HSE06 on r2SCAN geometries run on amorphous phase of In-Ga-Zn-O with 1:4:1 cation stoichiometry, O atom (bonded to 3 Ga; 2.59 Å from the defect) at an O vacancy holding one H (charge -1; as H on metal; the missing O was bonded to 1 In and 3 Ga; nearest metals Ga at 1.8 Å, Ga at 2.0 Å, In at 2.5 Å, Ga at 2.5 Å and Ga at 3.1 Å) (remark: such values missed their lab check; a learned potential made the glass; metals trap two of the electrons, and in HSE06 such forms are almost never as stable as charge +1) finished: quadrupole coupling C_Q of ¹⁷O = 5.38 MHz
HSE06 ΔSCF on r2SCAN+rVV10 geometries run on OH-terminated anatase TiO₂(001) (4.7 terminal OH nm⁻²), surface O atom (bonded to 2 H and Ti; donating 2 H bonds to O; 0.3 Å above the adsorbate-free surface's top heavy atom) beside reacted HF (split into F (on Ti) and H (on O)), coverage 0.78 per nm² (remark: its lab check passed, but had no case like this; the real surface's full reconstruction is left out; other products may be lower) finished: core-level O 1s binding energy (from the vacuum level of the adsorbate-free surface, calibrated to one measured line) = 539.12 eV, core-level O 1s binding-energy shift (relative to the substrate's own line) = 3.37 eV
HSE06 on r2SCAN geometries run on amorphous In-Ga-Zn oxide (In:Ga:Zn = 2:3:1), O atom (bonded to 3 In; 3.97 Å from the defect) at an O vacancy with one H 2.9 Å away (charge -1; as H on metal; the missing O was bonded to 1 In and 2 Ga; the metals nearest to the vacant site are Ga at 1.4 Å, Ga at 1.6 Å, In at 2.2 Å, Ga at 2.8 Å and Ga at 3.5 Å) (remark: such values missed their lab check; a learned potential made the glass; metals trap two of the electrons, and in HSE06 such forms are almost never as stable as charge +1) finished: quadrupole coupling C_Q of ¹⁷O = 5.71 MHz
DD-r2SCAN run on diamond cubic silicon in No. 227, complex of substitutional C and substitutional Zn, in its lowest form at each charge (remark: the spin is unsure) finished: relaxation volume (charge 0) = -21.1 Å³, slope of the formation energy with tensile biaxial strain in the (001) plane (charge 0) = 165 meV/%, slope of the formation energy with tensile strain under uniaxial stress along [110] (charge 0, minimum over orientations) = 38 meV/%, slope of the formation energy with tensile strain under uniaxial stress along [110] (charge 0, maximum over orientations) = 117 meV/%
rev-vdW-DF2 on r2SCAN+rVV10 geometries run on one H2 molecule on free-standing pristine monolayer 1H-WS2 (remark: r2SCAN+rVV10 missed its lab check on the few such cases measured; the gas bonds to the opening on its way, and may stay there; the molecule splits and forms again on the way; partly strain, at r2SCAN+rVV10's lattice constant) finished: energy relative to the free gas (at the transition state for passing through) = 5.31 eV
r2SCAN meta-GGA run on hydrogen interstitial (H_i) in a-In-Al-Zn-O with In:Al:Zn = 3:1:2, charge +1, as a hydroxyl whose O is bonded to Al at 1.97 Å, Zn at 2.05 Å, In at 2.25 Å, with the next O 1.56 Å from H (remark: a learned potential made the glass; this method's wavenumbers just missed their lab check) finished: harmonic O-H stretch wavenumber = 2804 cm-1, O-H bond length = 1.009 Å, Bader charge of H = 0.63 e
DFT (PBEsol) run on silicon carbide in No. 216, under a constant hydrostatic pressure of 4 GPa, in tension along [100], other stresses relaxed, stress and strain counted from the hydrostatic state (remark: not checked against measurements) finished: ideal tensile strength (first peak of the true stress) = 97.9 GPa, engineering tensile strain at the peak stress = 32.5 %
HSE06 hybrid DFT run on β-gallium oxide, complex of substitutional Al on the Ga site and substitutional Mg on the Ga site, charge 0, spin 1/2, on the Ga site with 6 O at a mean 2.00 Å and the Ga site with 6 O at a mean 2.00 Å, about C1 symmetry, nucleus: Al with 6 O at 1.88 to 2.00 Å, part of the defect, 2.0 Å from the atom with the most spin finished: quadrupole coupling eQVzz/h of ²⁷Al = 4.71 MHz, field-gradient asymmetry η = 0.17, net spin on the atom (in its Voronoi cell) = -0.007 electrons, net s spin on the atom (in its PAW sphere) = -0.002 electrons, net p spin on the atom (in its PAW sphere) = -0.004 electrons, net d spin on the atom (in its PAW sphere) = -0.002 electrons
rev-vdW-DF2 run on elementary step CoH(PF₃)₄* → Co(PF₃)₄* + H* on CoSi(100) (Co/Si termination, I precoverage 3.8 nm⁻²), 1.56 nm² cell (remark: this method missed its lab check on clean surfaces' barriers; the search may have missed a lower arrangement of the layer; any barrier to entering the layer is left out) finished: energy of the transition state relative to the gas-phase reactant = 0.09 eV
r2SCAN meta-GGA run on Ti5Si3 in P63/mcm, interstitial Br, under 1 bar each of HBr and H2, if no compound forms (remark: not checked against measurements) finished: log10 of the solubility in Br atoms per host atom (100 °C) = -10.9, log10 of the solubility in Br atoms per host atom (400 °C) = -8.9, log10 of the solubility in Br atoms per host atom (800 °C) = -7.8
r2SCAN+rVV10 run on Sc-substituted wurtzite Zn₀.₆₇Mg₀.₃₃O (cation-site fraction 12.5%) with compensating cation vacancies (cation-site fraction 6.25%), stress-free, one quasi-random Zn23Mg16Sc6O48 cell, single domain finished: clamped-ion elastic constant C33 = 243 GPa
LAK on r2SCAN geometries run on amorphous ternary oxide containing indium and zinc in a mole ratio of 1 to 5, H atom (neighbours Zn at 1.63 Å (which has 3 O), In at 2.09 Å (4 O); nearest O at 2.82 and 2.85 Å) at an O vacancy holding two H (charge 0; as two H on metals; the missing O was bonded to 2 In and 2 Zn; nearest metals Zn at 2.1 Å, Zn at 2.1 Å, In at 2.2 Å, In at 2.8 Å and Zn at 3.2 Å) (remark: such values missed their lab check, which had only other elements; a learned potential made the glass) finished: quadrupole coupling C_Q of ²H = 0.060 MHz, field-gradient asymmetry η = 0.25
PBEsol on HSE06 geometries run on alpha-quartz silica in No. 154, complex of substitutional Mg on the Si site and substitutional Mg on the Si site, charge -1, spin 1/2, about C1 symmetry, nucleus: Si with 4 O at 1.60 to 1.70 Å, 2.63 Å from the atom with the most spin finished: net spin on the atom (in its Voronoi cell) = 0.005 electrons
HSE06 on r2SCAN+rVV10 geometries run on Ce-doped t-ZrO₂ (P42/nmc, 6.25% Ce on cation sites), clamped to the polar phase's (001) plane at +2% biaxial strain, in its own lowest orientation, one quasi-random Zr30Ce2O64 cell (remark: the same calculation in r2SCAN+rVV10 missed its lab check; the tetragonal cell is distorted, and is tetragonal only on average) finished: energy relative to the polar Pca21 film = -39.2 meV per formula unit
r2SCAN meta-GGA run on amorphous In-Ga-Zn oxide (In:Ga:Zn = 3:2:1), O atom (bonded to 2 In, 1 Ga and 1 Zn; to 2 In and 1 Ga without the defect; 3.22 Å from the defect) at an O vacancy holding one H (charge +1; as H on metal; the missing O was bonded to 1 In, 1 Ga and 2 Zn; nearest metals Ga at 1.9 Å, Zn at 2.3 Å, In at 2.5 Å, Zn at 2.6 Å and Ga at 3.2 Å) (remark: not checked against measurements; a learned potential made the glass; includes a lasting rearrangement of the glass; without the cell's charged background, about 0.2 eV higher per unit of positive charge; with the core hole its sign may differ) finished: initial-state O 1s binding-energy shift (relative to its element's mean in the defect-free film) = 0.54 eV, initial-state O 1s binding-energy shift (relative to the same atom without the defect) = 0.59 eV
HSE06 hybrid DFT run on Bi₃SbTe₆ in No. 166, substitutional Ge on the Te site, an ordered alloy, on the 6c site with 3 Bi neighbours at a mean 3.07 Å, with the pure elements as reservoirs (remark: not checked against measurements) finished: formation energy with Fermi level in mid gap = 1.65 eV, most stable charge with Fermi level in mid gap = -2 e, formation energy with Fermi level at valence band top (charge +4) = 1.03 eV, formation energy with Fermi level at valence band top (charge -2) = 2.37 eV